First-principles data

Within r²SCAN+rVV10, the reaction SiH2Cl2(g) → SiH2Cl* + Cl* (dissociative adsorption; SiH2Cl goes to the Si rest atom and Cl to the Si adatom) at an adatom and the nearest rest atom (bare Si and bare Si) on adatom-reconstructed clean Si(111)-2×2 (A = 1.54 nm² per surface cell) (remark: this method missed its lab check on barriers) is found to have an E_a (relative to the adsorbed state) of 0.28 eV, a transition state energy with respect to the isolated reactants of -0.09 eV, a backward reaction barrier of 2.01 eV and a maximum uphill energy along the reaction pathway, from any state to any later one of 0.28 eV.
The reaction O-SiCl3* + H2O + H2O → O-SiCl2(OH)* + HCl + H2O (co-reactant's ligand exchange; following O-H* + SiCl4 → O-SiCl3* + HCl; the grafted Si is bonded to one O of the surface) on hydroxylated (101) surface of α-cristobalite SiO₂, 4.9 OH nm⁻², all single silanols (A = 1.63 nm² per surface cell) was studied in rev-vdW-DF2//r²SCAN+rVV10 (remark: r2SCAN+rVV10 missed its lab check on barriers; a higher saddle may lie on the way), where its E_a (relative to the adsorbed state) equals 0.64 eV, its transition state energy with respect to the isolated reactants equals -0.78 eV, its ΔE‡_rev (referenced to an intermediate) equals 0.46 eV and its E_a,overall incl. desorption (largest energy increase from any state to a later one) equals 1.33 eV.